Simulation summary

* FeGaRh2 (P4/mmm): hybrid DFT (HSE06) density of states within about 0.4 eV of the Fermi level 0.259 states/eV per atom, spin polarisation near the Fermi level -13.91 %, highest zone-centre vibration of the computed cell 276.4 cm⁻¹, largest spin moment on one atom 3.670 μB
* ordered Cs0.8Li0.2I (R-3m): MACE-MPA-0 (machine-learned potential) lowest optical phonon at the zone centre (negative if imaginary) -138.0 cm⁻¹
* Cl6HgMgZn (Cm): r2SCAN+D3(BJ) formation energy -1.45 eV per atom
* FIrSe (R3m): HSE06+D3 highest zone-centre vibration of the computed cell 336.5 cm⁻¹
* GeTi (Immm): DFT (r2SCAN) lowest optical phonon at the zone centre (negative if imaginary) -80.60 cm⁻¹
* Mg5S2Se2Te (R3m): HISS electron effective mass 0.25 electron masses
* ordered ZrTe0.25S0.75 (Pmm2): DFT-PBEsol (remark: doubtful: the cell and its end members may not have kept one structure) energy of mixing from ZrTe and ZrS in the Pnma structure 79.43 meV/atom
* InGaS3 (Cmc21), -2% uniaxial strain along [100]: MACE-MPA-0+D3(BJ) (machine-learned potential) lowest optical phonon at the zone centre (negative if imaginary) 45.18 cm⁻¹
* BaGaZn (P63/mmc), at the lattice parameters of SrZnGa: DFT (r2SCAN) density of states within about 0.2 eV of the Fermi level 1.053 states/eV per atom, Drude plasma energy (mean over directions) 3.244 eV, Drude plasma energy (in the basal plane) 3.112 eV, Drude plasma energy (along c) 3.492 eV, resistivity times mean free path, ρλ (mean over directions) 15.51 10⁻¹⁶ Ω m², resistivity times mean free path, ρλ (in the basal plane) 18.80 10⁻¹⁶ Ω m²
* CdF4Rb2 (I4/mmm), (001) in-plane biaxial strain of +1.6%, no out-of-plane cell relaxation: WC theoretical band gap 3.88 eV
* AgKTe (P-62m): DFT-PBEsol formation energy -0.54 eV per atom
* PdPtH6 (R-3), -1.6% biaxial strain in the (10-10) plane: DFT (r2SCAN) lattice constant c 11.34 Å, density 7.628 g/cm³, mean distance to the nearest neighbour 1.679 Å, shortest distance from Pd to its first shell of neighbours 1.716 Å, longest distance from Pd to its first shell of neighbours 1.726 Å, strain normal to the (10-10) plane 1.310 %
* CGe3Pb4 (P-4m2): rev-vdW-DF2 density of states within about 0.2 eV of the Fermi level 0.264 states/eV per atom
* Ag2HgSiSeTe3 (Cm): DFT-PBEsol mean distance from Ag to its 4 nearest neighbours 2.698 Å
* lutetium orthoniobate (F-43m): WC theoretical smallest direct gap 4.688 eV
* Ni2Si2Zr (I4/mmm): GAM density of states within about 0.2 eV of the Fermi level 0.608 states/eV per atom